Simulation summary

When a (001) slab of In2Ca3O6 (#26) is calculated with r2SCAN, the surface energy is 1.33 J/m2.

When a (102) slab of Fe3MnBi4O12 (#1) is calculated with r2SCAN, the surface energy is 0.67 J/m2.

We ran r2SCAN on the (331) surface of Gd2Mo2O7 (Fd-3m) and found that its surface energy is 1.36 J/m2.

We ran r2SCAN on the (211) surface of Ba8HfTi7O24 (I4mm) (remark: may be polar) and found that its surface energy is 1.34 J/m2.

We ran r2SCAN on the (021) surface of Hf2ZrN (Cmmm) and found that its surface energy is 2.19 J/m2.

We ran r²SCAN+rVV10 on a (131) slab of Hf4O (#64) and found that its surface energy is 2.46 J/m2.

We ran r2SCAN on a (101) slab of Al5Co2Ti (#139) and found that its surface energy is 2.14 J/m2.

When a (110) slab of Ga16Rh7Zr6 (#225) is calculated with r2SCAN, the surface energy is 1.46 J/m2.